DFT results

1. La3Ag4Zn4 (Immm): r²SCAN occupation n_3d per Zn atom 9.9, zinc 3d band centre (filled states only, Fermi level at zero) -7.45 eV
2. TiTaW14 (#65): r²SCAN abs(CQ) for Ta 228 MHz, highest zero-field quadrupole resonance frequency of the Ta nuclei 45.1 MHz
3. C14H13N3O7 (#2): r2SCAN+rVV10 V/N 9 Å^3/atom
4. Sc5GeSe5 (#12): r²SCAN 44 component of the elastic stiffness tensor in Voigt notation 39.3 GPa, 55 component of the elastic stiffness tensor in Voigt notation 57.8 GPa, 66 component of the elastic stiffness tensor in Voigt notation 40.2 GPa, 15 component of the elastic stiffness tensor in Voigt notation -12.6 GPa, 25 component of the elastic stiffness tensor in Voigt notation 1.0 GPa, 35 component of the elastic stiffness tensor in Voigt notation 13.7 GPa
5. C14H24Cl12MnN8Nb6 (#225): r2SCAN+rVV10 mean Mn Bader volume 10.0 Å3, mean Nb Bader volume 13.6 Å3, mean C Bader volume 10.7 Å3, mean N Bader volume 18.7 Å3, mean H Bader volume 6.0 Å3, mean Cl Bader volume 27.3 Å3
6. Sr2MnN3 (#2): r²SCAN 44 component of the elastic stiffness tensor in Voigt notation 64.6 GPa, 55 component of the elastic stiffness tensor in Voigt notation 44.1 GPa, 66 component of the elastic stiffness tensor in Voigt notation 33.3 GPa, 14 component of the elastic stiffness tensor in Voigt notation 2.0 GPa, 15 component of the elastic stiffness tensor in Voigt notation 0.2 GPa, 16 component of the elastic stiffness tensor in Voigt notation -3.6 GPa
7. Ta2CoB2 (Immm): r²SCAN magnetic moment per atom 0.0 μ_B/atom
8. Sc8C2N3 (#12): r²SCAN DOS(EF) 0.31 per eV per atom